DFT results

compound	system	theory	remark	apparent barrier (transition state vs. separated reactants) [eV]
amorphous SiO2 with 4.1 OH per nm²	reaction O-H* + Ru(PhEt)(Et-chd) → O-Ru(Et-chd)(PhEt·H)* (Ru(PhEt)(Et-chd) = (1-ethyl-1,4-cyclohexadiene)(ethylbenzene)ruthenium), 1.45 nm² cell	r2SCAN+rVV10	this method missed its lab check on barriers; a lower path may exist; an approximate top, which may be no true saddle; one patch of a glass that a learned potential made; the slab has a lower form	-0.02